First-principles data

1. TaRe2S5Se, free-standing 2D crystal, uniaxial ΔL/L0 = +1.2% along the in-plane direction orthogonal to a shortest lattice vector: DFT (PBE) theoretical energy gap 0.00 eV
2. TiCl3, free-standing 2D crystal: DFT (PBEsol) D(E) averaged from about 0.2 eV below to about 0.2 eV above EF 0.766 states/eV per atom, spin polarization near the Fermi level 99.99 %, maximum spin magnetic moment on a single atom 0.827 μ_B
3. HfSnO4 (P4/mmm), at 4 GPa: GW (G0W0@LDA) theoretical energy gap 2.25 eV
4. GeS, free-standing 2D crystal: DFT (PBE) ionization energy 4.91 eV
5. BaPbSn2F8, free-standing 2D crystal, -1.5% in-plane biaxial strain: DFT (PBE) electron affinity (EA) 1.69 eV
6. ordered Sc0.5Al0.5N (P3m1): DFT (PBEsol) G_VRH 64.04 GPa, E_Hill 170.2 GPa, single-crystal elastic constant C11 269.9 GPa, single-crystal elastic constant C12 120.2 GPa, single-crystal elastic constant C13 132.0 GPa
7. CrMnP2S6 (C2), +1.5% biaxial strain parallel to (001): rev-vdW-DF2 net spin moment 0.70 μB/atom
8. MgAg2 (Fd-3m): PET-MAD-S 1.6 (machine-learned potential) B0 72 GPa